Calculated properties

Gd1 Ge1 Pt3 (#99), lattice fixed to that of ScPt3Ge by HSE06 → single-crystal elastic constant C13 103.2 GPa, single-crystal elastic constant C33 230.6 GPa, single-crystal elastic constant C44 54.05 GPa, max. atomic spin moment ms 7.069 μB, Poisson's ratio (Voigt–Reuss–Hill average) 0.310, longitudinal acoustic velocity (polycrystalline average) 4.073 km s⁻¹
H6 Hg1 Mn1 (#12) by PBEsol+DMFT → largest persistent d-electron local moment in the paramagnet 3.328 μB, largest instantaneous d-shell magnetic moment 3.509 μB
Cu3 Ga2 Ni3 (#47) by HSE06 → near-Fermi-level density of states (DOS, window half-width ≈ 0.2 eV) 0.192 states/eV per atom
Li2 S4 Te1 (#121) by rev-vdW-DF2 (remark: doubtful) → harmonic mean of the directional hole effective masses 0.640 m₀
N1 Pt1 S1 Sc1 (#123) by RPA@r2SCAN → formation energy from the elements -0.68 eV/atom
CdSO4 (C2/c) by PBEsol → calculated E_gap 3.03 eV
zirconium monotelluride (#186) by PET-OMat-S (machine-learned potential) → relative total energy (I41md phase taken as zero) 543.8 meV atom⁻¹
Al3 B5 N5 Sb3 (#156) by SCAN+rVV10 → near-Fermi-level density of states (DOS, window half-width ≈ 0.4 eV) 0.334 states/eV per atom
C4 Ta1 W1 Zr2 (#166) by r²SCAN → near-Fermi-level density of states (DOS, window half-width ≈ 0.2 eV) 0.290 states/eV per atom
Al6 In1 P6 Sb1 (#160) by PET-OMAD-S (machine-learned potential) → GH 35.01 GPa, Young's modulus (Voigt–Reuss–Hill average) 90.72 GPa, single-crystal elastic constant C11 124.3 GPa, single-crystal elastic constant C12 51.59 GPa, single-crystal elastic constant C13 42.52 GPa, single-crystal elastic constant C33 144.9 GPa
Ti4GaC2O (P-6m2) by HSE06 (remark: without LO-TO splitting) → highest Γ-point phonon frequency 698 1/cm
Cd1 Pt2 W1 (#123) by LDA → cell volume per atom 15.5 Å3/atom